Computed values

## V-Co-Pd compound V2CoPd [P4/mmm]
MS-PBEl results
density of states N(E) averaged over approximately EF ± 0.2 eV: 0.971 states/eV per atom
mean Fermi speed: 3.502 10⁵ m/s

## Sn2SSe2Te [Imm2]
MACE-MPA-0 (machine-learned potential) results
formation energy from the elements: -0.30 eV atom⁻¹

## Mo-Pd compound MoPd3 [R-3m], (10-10) surface, 7.9 Å film
DFT-HSE06 results
remark: doubtful: it includes the strain energy of another functional's geometry
surface formation energy: 1.91 J/m^2

## Y4AsP2Sb [Cmmm]
DFT-r2SCAN results
mean interatomic distance between phosphorus and its 6 nearest neighbouring atoms: 2.929 Å

## Mg-Fe-Rh compound MgFe4Rh5 [P4/mmm]
MACE-MPA-0 (machine-learned potential) results
lowest ω_opt(Γ) (< 0 if imaginary): 66.90 cm⁻¹

## Au3Al3SeS5 [Cm]
DFT-r2SCAN results
remark: doubtful
hole effective mass mh* harmonically averaged over directions: 0.617 m_0

## Ag11AuSn4 [Pmmm], middle pair
HSE03 results
remark: doubtful: it includes the strain energy of another functional's geometry
pair association energy (negative favors association): -0.020 eV

## Ga2Al2As3Sb [Cmm2], silicon substituting for arsenic (site 1 of 2), 1 in 12
DFT-r2SCAN results
remark: doubtful
substitution energy: 1.78 eV